| Crystal | System | Functional | Remark | ¹¹⁵In NMR quadrupolar coupling parameter C_Q [MHz] |
|---|---|---|---|---|
| amorphous indium-gallium oxide (1:1 In:Ga) | In atom (bonded to 6 O; 3.45 Å from the defect) at an O vacancy holding two H (charge 0; as two H on metals; the missing O was bonded to 1 In and 2 Ga; nearest metals Ga at 1.8 Å, In at 2.1 Å, Ga at 2.9 Å, Ga at 3.0 Å and Ga at 3.3 Å) | LAK on r²SCAN geometries | such values missed their lab check, which had only other elements; a learned potential made the glass; includes a lasting rearrangement of the glass | -254 |